At the r2SCAN+rVV10 with HSE06 band edges level, the cubic TiN(100)/β-KBiS2(10-14) contact (remark: this method failed a lab check: a barrier's change between two metals on one substrate) shows an electron Schottky barrier of -0.0374 eV and a hole Schottky barrier of 1.73 eV.

According to r2SCAN+rVV10, P6222 TaGe2(10-11) on P63mc AlN(11-20) has a smallest cross-interface atomic separation of 1.94 angstrom and an interface dipole potential of 0.950 eV.

According to r2SCAN+rVV10, Fm-3m BaF2(111) on R-3 MgTiO3(0001) has a work of separation per unit area of 0.794 J/m2, a smallest cross-interface atomic separation of 1.95 angstrom and an interface dipole potential of 0.0144 eV.

At the DFT-r2SCAN level, palmierite-type Ba3Nb2O8 in R-3m, no. 166 shows a misfit strain for the best symmetry-preserving match to 4H-SiC(0001) of 1.5 %, an area of the smallest cell lattice-matched to 4H-SiC(0001) to within 2% of 33 Å², a strain ε of the best simple, symmetry-retaining epitaxial fit to 4H-SiC(0001) of 1.5 % and an in-plane strain for the closest simple match to a 4H-SiC(0001) substrate of 1.5 %.

At the r2SCAN+rVV10 with HSE06 band edges level, the AlB2-type YbSi2(11-20)/trigonal MgI2(0001) contact (remark: this method failed a lab check: a barrier's change between two metals on one substrate) shows an electron Schottky barrier of 0.921 eV and a hole Schottky barrier of 3.22 eV.

At the r2SCAN+rVV10 with HSE06 band edges level, ZrNCl monolayer in contact with RuO2(110) (remark: this method failed a lab check: a barrier's change between two contacts, against spectra) shows an electron Schottky barrier of 0.873 eV and a hole Schottky barrier of 2.01 eV.

At the r2SCAN+rVV10 with HSE06 band edges level, the antifluorite Na2O(111)/cubic CsBr(110) interface shows a valence-band edge of the film above that of the substrate of 1.79 eV and a conduction-band edge of the film above that of the substrate of -0.185 eV.

According to r2SCAN+rVV10, the cubic ScPt3(100)/cubic CsPbBr3(100) interface (remark: this method failed a lab check: work of separation) has a work of separation per unit area of 1.30 J/m2.

According to r2SCAN+rVV10, TiTaC in Imma (partner: MgO(001)) has a work of adhesion to the MgO(001) surface from r2SCAN with the rVV10 van der Waals correction of 2.24 J/m2, a wetting ratio Wad/2γ with MgO(001) (r²SCAN+rVV10) of 0.44 and an interface energy γ_int on MgO(001) from r²SCAN+rVV10 of 1.54 J/m2.

According to r2SCAN+rVV10, the cubic Ir(111)/cubic VH2(111) interface has a work of separation per unit area of 3.38 J/m2, a smallest cross-interface atomic separation of 1.74 angstrom and a Φ(film) − Φ(substrate) of 1.10 eV.

At the r2SCAN+rVV10 with HSE06's edges level, InZr2SbTe2 in P-4m2, no. 115 (partner: SrTiO3(001)) shows an n-type Schottky barrier height on SrTiO3(001) (r2SCAN+rVV10 with HSE06 band edges) of 1.68 eV and a p-type Schottky barrier height on SrTiO3(001) (r2SCAN+rVV10 with HSE06 band edges) of 1.67 eV.

According to r2SCAN+rVV10 with HSE06 band edges, the hexagonal Sr(0001)/cubic SrO(100) contact (remark: this method failed a lab check: a barrier's change between two metals on one substrate) has an electron Schottky barrier of 0.495 eV and a hole Schottky barrier of 4.28 eV.

According to r2SCAN+rVV10 with HSE06 band edges, P63mc CdS(11-20) on P42/mnm MgH2(110) has a valence-band edge of the film above that of the substrate of 0.952 eV and a conduction-band edge of the film above that of the substrate of -1.74 eV.

According to r2SCAN+rVV10, F-43m ZnSe(110) on Cmcm Al2TiO5(010) has a work of separation per unit area of 0.364 J/m2, a smallest cross-interface atomic separation of 2.07 angstrom and an interface dipole potential of -0.248 eV.

According to r2SCAN+rVV10 with HSE06 band edges, R-3c Al2O3(0001) on Fm-3m Mg2Sn(111) has a valence-band edge of the film above that of the substrate of -5.12 eV and a conduction-band edge of the film above that of the substrate of 3.04 eV.

According to r2SCAN+rVV10, Im-3m Mo(100) on R-3 Y6WO12(01-12) (remark: this method failed a lab check: work of separation) has a work of separation per unit area of 1.77 J/m2.